First-principles data

Q: What does r²SCAN give for Sc2Mg3Ag2 (space group C2/m)?
A: The L* is 79, the CIE a* is 2, the CIELAB yellow-blue coordinate b* is 6 and the CIELAB chroma is 6.

Task: estimate the r2SCAN+rVV10 result for Ba2CuAsP (space group Cmc2_1).
Answer: L* 61, CIE a* 3, CIELAB yellow-blue coordinate b* 0.00 and CIELAB chroma 3

Task: estimate the r2SCAN+rVV10 result for BaCa2LaTe4 (space group P2/m).
Answer: L* 49, CIE a* 1, CIELAB yellow-blue coordinate b* -14 and CIELAB chroma 14

Task: estimate the r²SCAN result for CaAg2Au4Ge (space group R-3m).
Answer: L* 86, CIE a* 3, CIELAB yellow-blue coordinate b* -2 and CIELAB chroma 4

Task: estimate the r²SCAN result for Sc6GaSe3S2 (space group C2/m).
Answer: L* 69, CIE a* 0.00, CIELAB yellow-blue coordinate b* 13 and CIELAB chroma 13

Q: What does r²SCAN give for MgZn6Ga2 (space group Immm)?
A: The L* is 94, the CIE a* is 0.00, the CIELAB yellow-blue coordinate b* is 1 and the CIELAB chroma is 1.

Q: What does r²SCAN give for ScIrCuSi2 (space group I-4m2)?
A: The L* is 77, the CIE a* is -1, the CIELAB yellow-blue coordinate b* is 9 and the CIELAB chroma is 9.

Q: What does r²SCAN give for Pd4Zn5Al (space group C2/m)?
A: The L* is 85, the CIE a* is 7, the CIELAB yellow-blue coordinate b* is 27 and the CIELAB chroma is 28.

Q: What does r²SCAN give for VCrB4 (space group P6/mmm)?
A: The L* is 78, the CIE a* is 4, the CIELAB yellow-blue coordinate b* is 4 and the CIELAB chroma is 5.

Task: estimate the r²SCAN result for YScZn4 (space group F-43m).
Answer: L* 80, CIE a* 0.00, CIELAB yellow-blue coordinate b* 22 and CIELAB chroma 22

Q: What does r²SCAN give for Ir2Ge5 (space group C2/c)?
A: The L* is 73, the CIE a* is 2, the CIELAB yellow-blue coordinate b* is -2 and the CIELAB chroma is 3.

Task: estimate the r²SCAN result for MgHf3Zr2N6 (space group C2/m).
Answer: L* 88, CIE a* -9, CIELAB yellow-blue coordinate b* 33 and CIELAB chroma 35

Q: What does r²SCAN give for Zr2Pd9In (space group I4mm)?
A: The L* is 82, the CIE a* is -2, the CIELAB yellow-blue coordinate b* is 0.00 and the CIELAB chroma is 2.

Q: What does r²SCAN give for Sr2IrAu3Sn4 (space group P-4m2)?
A: The L* is 78, the CIE a* is 2, the CIELAB yellow-blue coordinate b* is 10 and the CIELAB chroma is 10.

Q: What does r²SCAN give for CaNi4In6 (space group I-42m)?
A: The L* is 80, the CIE a* is 0.00, the CIELAB yellow-blue coordinate b* is -1 and the CIELAB chroma is 1.

Q: What does r²SCAN give for Mn2Fe4Al2C (space group P4/mmm)?
A: The L* is 78, the CIE a* is 1, the CIELAB yellow-blue coordinate b* is 6 and the CIELAB chroma is 7.

Task: estimate the r²SCAN result for Sc5TeSe5 (space group C2/m).
Answer: L* 47, CIE a* -2, CIELAB yellow-blue coordinate b* -18 and CIELAB chroma 19

Q: What does r²SCAN give for BaSrAg2O4 (space group I4/mmm)?
A: The L* is 58, the CIE a* is 18, the CIELAB yellow-blue coordinate b* is 26 and the CIELAB chroma is 32.

Q: What does r²SCAN give for SrRhCd2 (space group Cmcm)?
A: The L* is 82, the CIE a* is 2, the CIELAB yellow-blue coordinate b* is 1 and the CIELAB chroma is 2.

Q: What does r²SCAN give for Mg8Cu (space group I4/mmm)?
A: The L* is 96, the CIE a* is 0.00, the CIELAB yellow-blue coordinate b* is 0.00 and the CIELAB chroma is 0.00.

Q: What does r²SCAN give for Mg2PdCuGe2 (space group Ibam)?
A: The L* is 76, the CIE a* is 9, the CIELAB yellow-blue coordinate b* is 26 and the CIELAB chroma is 28.

Q: What does r²SCAN give for Y6Mg5Bi (space group Immm)?
A: The L* is 79, the CIE a* is 2, the CIELAB yellow-blue coordinate b* is 1 and the CIELAB chroma is 2.

Q: What does r²SCAN give for Ca2ScPd9 (space group P4/mmm)?
A: The L* is 77, the CIE a* is 2, the CIELAB yellow-blue coordinate b* is -2 and the CIELAB chroma is 3.

Task: estimate the r²SCAN result for hexagonal Mg2Ni.
Answer: L* 80, CIE a* 1, CIELAB yellow-blue coordinate b* -8 and CIELAB chroma 8